Simulation summary

YCl3 (space group C2/m) by PBE+D3(BJ) => harmonic average of the effective mass of holes over crystal directions 1.429 m_0
cubic ordered Ba0.5Sr0.5ZrO3 (space group Fm-3m, no. 225) by RPBE (remark: doubtful) => harmonic average of the effective mass of holes over crystal directions 1.335 m_0
rhombohedral ScCl3 (space group R-3, no. 148) by GLLB-SC => harmonic average of the effective mass of holes over crystal directions 1.624 m_0
orthorhombic ordered GeTe0.5Se0.5 (space group Pmc21, no. 26), 2D sheet, 4-layer by LDA (remark: doubtful: the gap is so narrow that the bands may be inverted) => harmonic average of the effective mass of holes over crystal directions 0.274 m_0
trigonal ordered Mg0.375Cd0.125Zn0.5Se (space group P3m1, no. 156) by PBE => harmonic average of the effective mass of holes over crystal directions 0.330 m_0, energy of mixing ΔE_mix (reference states: CdZnSe2 and MgZnSe2, both in space group P3m1) 0.002 meV/atom
rhombohedral Ga2InYO6 (space group R3, no. 146) by PBEsol => harmonic average of the effective mass of holes over crystal directions 1.778 m_0
monoclinic ordered Mg0.4Cd0.4Hg0.2Te (space group C2, no. 5) by r2SCAN => harmonic average of the effective mass of holes over crystal directions 0.292 m_0
monoclinic ordered Ba0.5Sr0.5Hf0.5Zr0.5O3 (space group C2/c, no. 15) by PBE (remark: doubtful) => harmonic average of the effective mass of holes over crystal directions 2.078 m_0
hexagonal Cs3OI (space group P63/mmc, no. 194) by LDA (remark: doubtful) => harmonic average of the effective mass of holes over crystal directions 1.886 m_0
tetragonal ordered HfSn0.5Si0.25Ge0.25O4 (space group P-4m2, no. 115) by PBEsol => harmonic average of the effective mass of holes over crystal directions 1.470 m_0
monoclinic Sn2Ge4Se3Te3 (space group Cm, no. 8) by rev-vdW-DF2 (remark: doubtful: the gap is so narrow that the bands may be inverted) => harmonic average of the effective mass of holes over crystal directions 0.091 m_0
monoclinic ordered Sn0.2Si0.4Ge0.4 (space group Cm, no. 8) by LDA (remark: doubtful: the gap is so narrow that the bands may be inverted) => harmonic average of the effective mass of holes over crystal directions 0.093 m_0